Relaxed structures from a DFT study of Mn on Hf's site in HfZrO4 (Pc); polar orthorhombic phase, Hf and Zr in alternate (001) planes

They can include metastable forms, forms that only their symmetry keeps from distorting, and reference structures, such as a clean host or a free molecule. Many lattices were held, and may come from another functional. Learned potentials proposed many of the starting structures, and made any amorphous part.

A supercell with the defect (23 Hf, 1 Mn, 96 O and 24 Zr atoms, charge -1, net moment 4 μB), relaxed in HSE06:
144
Lattice="-5.2731 -10.1022 5.0861 -5.25 5.0511 -10.1482 5.2808 -5.0511 -10.1641" pbc="T T T"
Zr -0.129 -1.191 -17.761
O -1.391 -4.874 -16.507
O -1.362 0.201 -16.477
O -0.706 -2.191 -15.95
Hf -2.44 -6.217 -15.232
Hf 0.201 -3.877 -15.245
Hf -2.457 -1.153 -15.249
O -3.816 -5.229 -13.957
O -1.185 -4.866 -13.987
O -3.841 -0.087 -14.014
O -1.185 0.181 -13.96
O -4.55 -7.921 -13.413
O -1.915 -7.236 -13.446
O 0.707 -2.873 -13.437
O -4.547 -2.838 -13.432
O -1.942 -2.15 -13.408
Zr -2.773 -8.912 -12.671
Zr -5.425 -6.239 -12.669
Zr -0.145 -6.233 -12.707
Zr 2.484 -3.873 -12.702
Zr -2.784 -3.849 -12.688
Zr -0.148 -1.182 -12.687
Zr -2.77 1.201 -12.664
O -4.022 -10.291 -11.397
O -1.398 -9.924 -11.403
O -4.053 -5.22 -11.408
O 1.228 -5.233 -11.438
O -1.406 -4.875 -11.44
O 3.854 -4.852 -11.399
O -4.018 -0.198 -11.424
O -1.39 0.182 -11.391
O -3.362 -7.895 -10.885
O -6.005 -7.254 -10.855
O -0.716 -7.257 -10.906
O -3.334 -2.866 -10.854
O 1.918 -2.847 -10.893
O -5.977 -2.185 -10.895
O -0.714 -2.203 -10.881
O -3.299 2.165 -10.781
Hf -2.437 -6.224 -10.153
Hf 0.194 -3.883 -10.17
Hf -5.053 1.182 -10.153
Hf -2.438 -11.282 -10.142
Hf -5.077 -8.931 -10.138
Hf 0.199 -8.912 -10.14
Hf 2.824 -6.229 -10.145
Hf -5.088 -3.854 -10.15
Hf -2.431 -1.184 -10.139
O -3.817 -10.279 -8.88
O -1.176 -9.941 -8.889
O -3.825 -5.243 -8.889
O 1.441 -5.209 -8.929
O -6.46 -4.871 -8.883
O -1.184 -4.872 -8.934
O 4.076 -4.874 -8.879
O -3.814 -0.184 -8.892
O -6.447 0.181 -8.907
O -1.171 0.161 -8.865
O -1.917 -7.268 -8.402
O -4.572 -2.868 -8.353
O 0.715 -2.875 -8.364
O -7.194 -2.178 -8.358
O -1.927 -12.283 -8.342
O -4.561 -7.926 -8.342
O 0.711 -7.921 -8.348
O -7.186 -7.221 -8.33
O 3.336 -7.222 -8.337
O -1.918 -2.185 -8.329
O -4.554 2.163 -8.318
Zr -0.151 -11.292 -7.604
Zr -2.773 -8.911 -7.602
Zr 2.475 -8.909 -7.612
Zr -5.418 -6.238 -7.603
Zr -0.15 -6.202 -7.58
Zr -8.045 -3.86 -7.591
Zr -2.783 -3.888 -7.612
Zr 2.446 -3.906 -7.581
Zr -5.414 -1.181 -7.614
Zr -0.141 -1.233 -7.568
Zr -2.772 1.165 -7.602
O -1.529 -5.013 -6.464
O 1.322 -5.349 -6.408
O -4.048 -10.286 -6.317
O 1.22 -10.291 -6.339
O -1.417 -9.935 -6.327
O -9.304 -5.227 -6.294
O -4.095 -5.219 -6.327
O -6.691 -4.871 -6.319
O -4.042 -0.186 -6.34
O -1.405 0.127 -6.315
O -0.72 -12.298 -5.775
O -3.357 -7.899 -5.806
O 1.938 -7.947 -5.769
O -5.982 -7.25 -5.78
O -0.718 -7.278 -5.799
O -3.356 -2.864 -5.79
O -8.625 -2.846 -5.786
O -5.995 -2.198 -5.805
O -3.34 2.186 -5.787
O 1.854 -2.892 -5.725
O -0.693 -2.276 -5.72
Hf 0.178 -13.973 -5.052
Hf -2.458 -11.288 -5.051
Hf -5.08 -8.934 -5.055
Hf 0.187 -8.925 -5.068
Hf -2.45 -6.209 -5.096
Hf -5.096 -3.87 -5.068
Hf -7.706 -6.231 -5.039
Hf -2.429 -1.22 -5.046
Mn 0.279 -3.734 -4.903
O -1.168 -4.78 -3.912
O -3.818 -10.273 -3.791
O -1.194 -9.914 -3.799
O -9.088 -5.229 -3.781
O -3.822 -5.224 -3.812
O -6.454 -4.878 -3.794
O -3.833 -0.183 -3.825
O -1.202 0.196 -3.804
O -4.552 -7.914 -3.263
O -1.921 -7.185 -3.271
O -4.559 -2.865 -3.278
O -1.947 -12.284 -3.239
O -7.187 -7.233 -3.235
O -1.947 -2.137 -3.213
O 0.731 -2.833 -3.035
Zr -0.152 -6.164 -2.607
Zr -2.779 -3.859 -2.555
Zr -2.78 -8.893 -2.524
Zr -5.414 -6.234 -2.514
Zr -0.161 -1.16 -2.491
O -4.04 -5.223 -1.252
O -1.398 -4.851 -1.298
O -4.044 -10.29 -1.238
O -1.431 -9.921 -1.248
O -3.363 -7.898 -0.715
O -5.991 -7.263 -0.709
O -3.351 -2.855 -0.713
O -0.712 -2.17 -0.651
Hf -2.468 -11.284 0.021
Hf -5.089 -8.934 0.024
Hf -2.441 -6.217 -0.011
O -3.838 -10.278 1.284
O -3.828 -5.234 1.268
O -4.576 -7.927 1.819
